At the r2SCAN molecular dynamics level, the recoil ejection of Ti from the surface of initially clean TiN(100) with 11.2/nm² of its N exchanged for O (PKA: Ti with 5 Ti–O bonds to the surface, depth from topmost atom: 0.88 Å, E_PKA = 5.955 eV, direction: outward normal, cell: 0.71 nm², temperature: 0 K, one trajectory) shows a vertical rise Δz of Ti at 117.3 fs of 3.50 Å, a vertical rise Δz of Ti at 153.79 fs of 4.02 Å and a vertical rise Δz of Ti at 198.7 fs of 4.52 Å.